| Crystal | System | Theory | Remark | Result |
|---|---|---|---|---|
| clean Si(001)-(2×1) surface, ε$_{xx}$ = ε$_{yy}$ = −3.0% | reaction GeH4(g) → GeH3* + H* (dissociative adsorption) at the two atoms of one dimer (bare Si and bare Si), 2.22 nm² cell | transition-state theory on HSE06-D3(BJ)//r2SCAN+rVV10 | r2SCAN+rVV10 missed its lab check on barriers | log10 of the gas-surface reaction rate in s⁻¹ per free site at a reactant gas pressure of 1 Torr and 400 °C 3.6; log10 of the gas-surface reaction rate in s⁻¹ per free site at a reactant gas pressure of 1 Torr and 600 °C 3.5; log10 of the gas-surface reaction rate in s⁻¹ per free site at a reactant gas pressure of 1 Torr and 800 °C 3.5; log10 of the gas-surface reaction rate in s⁻¹ per free site at a reactant gas pressure of 1 Torr and 1000 °C 3.5; log k (base 10, s⁻¹) referenced to the adsorbed state, T = 400 °C 9.2; log k (base 10, s⁻¹) referenced to the adsorbed state, T = 600 °C 9.8 |
| α-cristobalite SiO2(101) with 4.9 single silanols per nm² | reaction O-WF5* + Si2H6 → O-WHF4* + SiH2(SiH3)F (ligand swap with a co-reactant; following O-H* + WF6 → O-WF5* + HF; the grafted W is bonded to one O of the surface), 1.63 nm² cell | transition-state theory on ωB97M-V//r2SCAN+rVV10 | not checked against measurements | log10 of the gas-surface reaction rate in s⁻¹ per free site at a reactant gas pressure of 1 Torr and 100 °C -10.2; log10 of the gas-surface reaction rate in s⁻¹ per free site at a reactant gas pressure of 1 Torr and 200 °C -7.9; log10 of the gas-surface reaction rate in s⁻¹ per free site at a reactant gas pressure of 1 Torr and 300 °C -6.4; log10 of the gas-surface reaction rate in s⁻¹ per free site at a reactant gas pressure of 1 Torr and 400 °C -5.3; log k (base 10, s⁻¹) referenced to the adsorbed state, T = 100 °C -4.4; log k (base 10, s⁻¹) referenced to the adsorbed state, T = 200 °C -1.1 |